First-principles data

When the (110) surface of CsCl-type MgPd (space group Pm-3m) is calculated with RPBE, the E_ads(H) from RPBE is -0.224 eV, the ΔE_ads(CO) at the RPBE level is -0.76 eV and the ΔE(*H) − ΔE(*CO) (GGA-RPBE) is 0.53 eV.

We ran RPBE on YMg4Ga2 (space group P42/mnm) and found that its E_ads(H) from RPBE is -0.39 eV.

We ran RPBE on the (10-12) surface of RhB (space group P63/mmc) and found that its E_ads(H) from RPBE is -0.36 eV, its ΔE_ads(OH) at the RPBE level is -0.82 eV and its ΔE(*H) − ΔE(*OH) (GGA-RPBE) is 0.46 eV.

We ran RPBE on the (11-21) surface of Ti2Ge (space group P-62m) and found that its E_ads(H) from RPBE is -1.22 eV, its E_ads(N) from RPBE is -2.91 eV and its RPBE adsorption energy difference E_ads(H) − E_ads(N) is 1.686 eV.

When the (100) surface of Co3InN (space group Pm-3m) is calculated with RPBE, the E_ads(H) from RPBE is -0.10 eV, the E_ads(N) from RPBE is 0.74 eV and the RPBE adsorption energy difference E_ads(H) − E_ads(N) is -0.836 eV.

When a (110) slab of Si1 W1 (space group P4/nmm) (slab: large) is calculated with RPBE, the E_ads(H) from RPBE is -0.29 eV, the ΔE_ads(OH) at the RPBE level is -0.569 eV and the ΔE(*H) − ΔE(*OH) (GGA-RPBE) is 0.28 eV.

We ran RPBE on Cu1 Mg1 Sn1 (space group F-43m) and found that its E_ads(H) from RPBE is -0.24 eV.

When a (10-1) slab of Ge1 Ir1 La2 (space group P2_1/m) is calculated with RPBE, the E_ads(H) from RPBE is -0.89 eV, the ΔE_ads(CH3) at the RPBE level is 0.37 eV and the ΔE(*H) − ΔE(*CH3) (GGA-RPBE) is -1.26 eV.

We ran RPBE on a (01-15) slab of Ga2 Nd2 Se1 (space group R-3m) and found that its E_ads(H) from RPBE is -0.16 eV.

When a (001) slab of Pd5 Si1 Sn1 (space group P4/mmm) is calculated with RPBE, the E_ads(H) from RPBE is -0.28 eV, the E_ads(S) from RPBE is -0.848 eV and the RPBE adsorption energy difference E_ads(H) − E_ads(S) is 0.56 eV.

We ran RPBE on N2 Zr3 (space group R-3c) and found that its E_ads(H) from RPBE is -0.952 eV.

When the (100) surface of NdCoGe3 (space group I4mm) is calculated with RPBE, the E_ads(H) from RPBE is -0.224 eV, the ΔE_ads(CO) at the RPBE level is -1.71 eV and the ΔE(*H) − ΔE(*CO) (GGA-RPBE) is 1.49 eV.

When a (01-18) slab of La4 S1 Te3 (space group R-3m) is calculated with RPBE, the E_ads(H) from RPBE is -0.23 eV.

When N1 Ti3 Zn1 (space group Cmcm) is calculated with RPBE (remark: −0.92 eV on another face), the E_ads(H) from RPBE is -0.576 eV.

When Hf1 O1 Zr4 (space group C2/c) is calculated with RPBE, the E_ads(H) from RPBE is -0.942 eV.

When a (110) slab of Ni2 Rh1 (space group Immm) is calculated with RPBE, the E_ads(H) from RPBE is -0.40 eV, the ΔE_ads(CH3) at the RPBE level is 0.90 eV and the ΔE(*H) − ΔE(*CH3) (GGA-RPBE) is -1.30 eV.

We ran RPBE on a (001) slab of Au1 Cu1 Sn1 (space group I4/mmm) and found that its E_ads(H) from RPBE is 0.50 eV.

We ran RPBE on a (100) slab of Dy1 Er6 S8 (space group Fm-3m) and found that its E_ads(H) from RPBE is -0.11 eV.

We ran RPBE on a (102) slab of Mg1 Te4 Zn3 (space group I-42m) and found that its E_ads(H) from RPBE is 1.54 eV.

When the (0001) surface of Co3GaSn2 (space group P6/mmm) is calculated with RPBE, the E_ads(H) from RPBE is -0.523 eV, the ΔE_ads(CO) at the RPBE level is -1.50 eV and the ΔE(*H) − ΔE(*CO) (GGA-RPBE) is 0.98 eV.

When a (0001) slab of La7 Pd3 (space group P6_3mc) (slab: large) is calculated with RPBE, the E_ads(H) from RPBE is -0.739 eV.

When a (131) slab of Hf1 N5 Ti5 (space group Cm) (slab: large) is calculated with RPBE, the E_ads(H) from RPBE is -0.43 eV.

When a (0001) slab of N1 Ti1 Zn1 Zr1 (space group P6_3mc) (slab: large) is calculated with RPBE, the E_ads(H) from RPBE is -1.25 eV, the ΔE_ads(OH) at the RPBE level is -2.216 eV and the ΔE(*H) − ΔE(*OH) (GGA-RPBE) is 0.97 eV.

We ran RPBE on Ni4B3 (space group C2/c) and found that its E_ads(H) from RPBE is -0.21 eV.

When a (010) slab of Cr1 H1 O4 Ti1 (space group Pmc2_1) is calculated with RPBE, the E_ads(H) from RPBE is -0.03 eV.

When the (100) surface of LaNi2As2 (space group P4/nmm) (slab: large) is calculated with RPBE, the E_ads(H) from RPBE is -0.46 eV.

We ran RPBE on a (121) slab of Ni4 Sc3 Si4 (space group Immm) and found that its E_ads(H) from RPBE is -0.62 eV.

When Cu5Si (space group R32) (slab: large) is calculated with RPBE, the E_ads(H) from RPBE is -0.166 eV.

We ran RPBE on a (11-20) slab of Nd3 P2 Te1 (space group P-3m1) (slab: large) and found that its E_ads(H) from RPBE is -0.535 eV.

When the (0001) surface of NaPt3B (space group P6/mmm) is calculated with RPBE, the E_ads(H) from RPBE is -0.46 eV, the E_ads(S) from RPBE is -1.513 eV and the RPBE adsorption energy difference E_ads(H) − E_ads(S) is 1.06 eV.

When a (100) slab of Au1 Ca1 Sb1 (space group F-43m) is calculated with RPBE, the E_ads(H) from RPBE is 0.35 eV, the ΔE_ads(OOH) at the RPBE level is 2.94 eV and the ΔE(*H) − ΔE(*OOH) (GGA-RPBE) is -2.59 eV.

When a (010) slab of Cd1 Cu2 S1 Si1 Te3 (space group Cm) is calculated with RPBE (remark: relaxed again to a volume 8% larger than its try's), the E_ads(H) from RPBE is 0.62 eV.